[a test of r2SCAN+U's magnetic order (no splitting calculated)] CsMnO₂ (space group P4₁2₁2): average altermagnetic spin splitting (HSE06) = 0.000 eV
[PBE] La₅Fe₃O₁₂ (space group P1): cell volume per atom = 14 Å³ per atom
[r2SCAN] LiAgF₄ (space group C2/m): ρ_calc = 4.34 g/cm3, cohesive energy of the solid = 3.18 eV atom⁻¹
[r2SCAN] La₂ZnGe₃ (space group P6/mmm): enthalpy of formation = -0.8 eV atom⁻¹
[r2SCAN+rVV10] Rb₂Ag₂SiTe₄ (space group Ibam): ρ_calc = 5.23 g/cm3, energy relative to competing phases = 1 meV/atom, cohesive energy of the solid = 3.11 eV atom⁻¹
[PBE] ZrAuIn (space group F-43m): magnetic moment per atom = 0.0 μB per atom
[r2SCAN+rVV10] PtAl₂Cl₂ (space group P3̄m1): ρ_calc = 4.24 g/cm3, cohesive energy of the solid = 4.30 eV atom⁻¹, density of states at the Fermi energy = 0.151 per eV per atom
[r2SCAN] Ti2Ni2GeSi (space group P-4m2): enthalpy of formation = -0.8 eV atom⁻¹
[r2SCAN] Ba₂Fe₃As₄ (space group Ibam): largest local moment = 3.08 μ_B, μ0M = 0.00 T, absolute DOS spin polarization at EF = 0.0 %, energy change from FM to the most stable non-FM ordering = -284 meV per magnetic atom
[r2SCAN] Pa3Os2RhP3 (space group P3m1): calculated electronic band gap = 0.0 eV
[r2SCAN] Pb₂(PO₄)I (space group P1̄): ρ_calc = 6.58 g/cm3, energy relative to competing phases = 11 meV/atom, cohesive energy of the solid = 4.53 eV atom⁻¹
[r2SCAN+U] CdNi₂O₄ (space group I4₁/a): largest local moment = 1.01 μ_B, μ0M = 0.30 T, energy change from FM to the most stable non-FM ordering = 6.3 meV per magnetic atom